EuAg5 [P6/mmm] / DFT (r2SCAN) / resistivity–mean free path product along the worst axis 16.5 ×10⁻¹⁶ Ω m² / spin polarization of the current -14 %
VWCr [I4mm] / DFT (r2SCAN) / resistivity–mean free path product along the worst axis 11.1 ×10⁻¹⁶ Ω m²
LaY2Mg3Ir2Pd [Amm2] / DFT (r2SCAN) / resistivity–mean free path product along the worst axis 30.0 ×10⁻¹⁶ Ω m²
Ag7CrF12 [R-3] / r²SCAN+U / resistivity–mean free path product along the worst axis 115 ×10⁻¹⁶ Ω m² / spin polarization of the current 100 %
NbW2MoS8 [Pmm2] / r²SCAN+rVV10 / resistivity–mean free path product along the worst axis 246 ×10⁻¹⁶ Ω m²
La2CuN [Cmcm] / DFT (r2SCAN) / resistivity–mean free path product along the worst axis 76.9 ×10⁻¹⁶ Ω m²
Ti5Ga3Al [P6_3/mcm] / DFT (r2SCAN) / resistivity–mean free path product along the worst axis 39.7 ×10⁻¹⁶ Ω m²
Co2Rh3Pt2 [Cmmm] / DFT (r2SCAN) / resistivity–mean free path product along the worst axis 41.5 ×10⁻¹⁶ Ω m²
SrAg3Ga3 [R-3m] / DFT (r2SCAN) / resistivity–mean free path product along the worst axis 25.7 ×10⁻¹⁶ Ω m²
Ca2MgRh2 [P4/mbm] / DFT (r2SCAN) / resistivity–mean free path product along the worst axis 27.1 ×10⁻¹⁶ Ω m²
Ca2Au7Sn2 [C2/m] / DFT (r2SCAN) / resistivity–mean free path product along the worst axis 20.4 ×10⁻¹⁶ Ω m²
Ag6Au5Sb [Immm] / DFT (r2SCAN) / resistivity–mean free path product along the worst axis 17.7 ×10⁻¹⁶ Ω m²